Computed values

gaseous CoCp(CO)2, 10 Pa in 100 Pa of N2 by unimolecular rate theory on ωB97M(2)//PBE0-D3(BJ) (remark: the same calculation in ωB97M-V missed its lab check on main-group rates; the fastest channel needs a change of spin, so may be far slower; far from the other functionals) → log10 of an upper bound on the total one-step unimolecular decomposition rate in s⁻¹ (100 °C) -23.4, log10 of an upper bound on the total one-step unimolecular decomposition rate in s⁻¹ (200 °C) -14.5, log10 of an upper bound on the total one-step unimolecular decomposition rate in s⁻¹ (300 °C) -8.8, log10 of an upper bound on the total one-step unimolecular decomposition rate in s⁻¹ (400 °C) -4.8, temperature at which an upper bound on the total one-step unimolecular decomposition rate reaches 0.01 s⁻¹ 490 °C
gaseous CH3N(CH3)CH2CH2NCH2, 10 Pa mixed with 100 Pa of N₂ by unimolecular rate theory on PBE0-D3(BJ) (remark: the same calculation in ωB97M-V missed its lab check on main-group rates; faster routes may be missing) → log10 of an upper bound on the total one-step unimolecular decomposition rate in s⁻¹ (100 °C) -16.7, log10 of an upper bound on the total one-step unimolecular decomposition rate in s⁻¹ (200 °C) -9.3, log10 of an upper bound on the total one-step unimolecular decomposition rate in s⁻¹ (300 °C) -4.2, log10 of an upper bound on the total one-step unimolecular decomposition rate in s⁻¹ (400 °C) -0.6, temperature at which an upper bound on the total one-step unimolecular decomposition rate reaches 0.01 s⁻¹ 355 °C
gaseous Ir(EtCp)(CO)2, 10 Pa mixed with 100 Pa of N₂ by unimolecular rate theory on ωB97M-V//PBE0-D3(BJ) (remark: this method missed its lab check on main-group rates; the fastest channel needs a change of spin, so may be far slower; a ground state's spin is unsure) → log10 of an upper bound on the total one-step unimolecular decomposition rate in s⁻¹ (100 °C) -19.0, log10 of an upper bound on the total one-step unimolecular decomposition rate in s⁻¹ (200 °C) -11.0, log10 of an upper bound on the total one-step unimolecular decomposition rate in s⁻¹ (300 °C) -5.8, log10 of an upper bound on the total one-step unimolecular decomposition rate in s⁻¹ (400 °C) -2.2, temperature at which an upper bound on the total one-step unimolecular decomposition rate reaches 0.01 s⁻¹ 405 °C
gaseous AlH2(MeCp), 10 Pa mixed with 100 Pa of N₂ by unimolecular rate theory on ωB97M-V//PBE0-D3(BJ) (remark: this method missed its lab check on main-group rates) → log10 of an upper bound on the total one-step unimolecular decomposition rate in s⁻¹ (100 °C) -15.3, log10 of an upper bound on the total one-step unimolecular decomposition rate in s⁻¹ (200 °C) -9.3, log10 of an upper bound on the total one-step unimolecular decomposition rate in s⁻¹ (300 °C) -5.3, log10 of an upper bound on the total one-step unimolecular decomposition rate in s⁻¹ (400 °C) -2.6, temperature at which an upper bound on the total one-step unimolecular decomposition rate reaches 0.01 s⁻¹ 425 °C
gaseous Rh(C2H4)2(acac), 10 Pa in 100 Pa of N2, acac: acetylacetonate by unimolecular rate theory on ωB97M(2)//PBE0-D3(BJ) (remark: the same calculation in ωB97M-V missed its lab check on main-group rates) → log10 of an upper bound on the total one-step unimolecular decomposition rate in s⁻¹ (100 °C) -7.0, log10 of an upper bound on the total one-step unimolecular decomposition rate in s⁻¹ (200 °C) -1.4, log10 of an upper bound on the total one-step unimolecular decomposition rate in s⁻¹ (300 °C) 2.2, log10 of an upper bound on the total one-step unimolecular decomposition rate in s⁻¹ (400 °C) 4.6, temperature at which an upper bound on the total one-step unimolecular decomposition rate reaches 0.01 s⁻¹ 185 °C
gaseous Al(iPr-amd)(CH3)2, 10 Pa in 100 Pa of N2, iPr-amd: N,N'-diisopropylacetamidinate by unimolecular rate theory on ωB97M(2)//PBE0-D3(BJ) (remark: the same calculation in ωB97M-V missed its lab check on main-group rates) → log10 of an upper bound on the total one-step unimolecular decomposition rate in s⁻¹ (100 °C) -22.2, log10 of an upper bound on the total one-step unimolecular decomposition rate in s⁻¹ (200 °C) -14.6, log10 of an upper bound on the total one-step unimolecular decomposition rate in s⁻¹ (300 °C) -9.6, log10 of an upper bound on the total one-step unimolecular decomposition rate in s⁻¹ (400 °C) -5.8, temperature at which an upper bound on the total one-step unimolecular decomposition rate reaches 0.01 s⁻¹ 525 °C
gaseous RhCl(PF3)2, 10 Pa in 100 Pa of N2 by unimolecular rate theory on CCSD(T)//PBE0-D3(BJ) (remark: the same calculation in ωB97M-V missed its lab check on main-group rates; faster routes may be missing) → log10 of an upper bound on the total one-step unimolecular decomposition rate in s⁻¹ (100 °C) -11.3, log10 of an upper bound on the total one-step unimolecular decomposition rate in s⁻¹ (200 °C) -4.8, log10 of an upper bound on the total one-step unimolecular decomposition rate in s⁻¹ (300 °C) -0.6, log10 of an upper bound on the total one-step unimolecular decomposition rate in s⁻¹ (400 °C) 2.4, temperature at which an upper bound on the total one-step unimolecular decomposition rate reaches 0.01 s⁻¹ 260 °C
gaseous HfCl3, 10 Pa in 100 Pa of N2 by unimolecular rate theory on ωB97M(2)//PBE0-D3(BJ) (remark: the same calculation in ωB97M-V missed its lab check on main-group rates) → log10 of an upper bound on the total one-step unimolecular decomposition rate in s⁻¹ (100 °C) -54.8, log10 of an upper bound on the total one-step unimolecular decomposition rate in s⁻¹ (200 °C) -40.4, log10 of an upper bound on the total one-step unimolecular decomposition rate in s⁻¹ (300 °C) -31.1, log10 of an upper bound on the total one-step unimolecular decomposition rate in s⁻¹ (400 °C) -24.7